[BEEF-vdW] CsAcSeTe (R3m): average volume per atom = 43.7 Å^3/atom
[DFT-PBEsol] Na4Sn2Se3STe2 (P1): lowest q = 0 optical phonon frequency ν_opt (minus sign if imaginary) = 21.93 cm⁻¹, ε∞ (isotropic average) = 5.033, long-wavelength index of refraction (isotropic average) = 2.244